compound & symmetry & case & functional & result \\
\hline
Fe$_2$Co$_4$CGe$_2$ & I4/mmm & (101) slab, film 4.1 angstroms in thickness & r2SCAN & net spin moment 1.13 μB per atom \\
TiNbC2 & P4/mmm & - & PBEsol & average DOS within approximately ±0.4 eV of the Fermi level 0.297 states/eV per atom \\
PbSnSTe & Cm & - & r2SCAN+rVV10 & volume 29.4 Å³ per atom \\
CoPdNi$_2$ & P3m1 & (11-20) slab, film 7.7 angstroms in thickness & r2SCAN & computed band gap E$_g$ 0.00 eV \\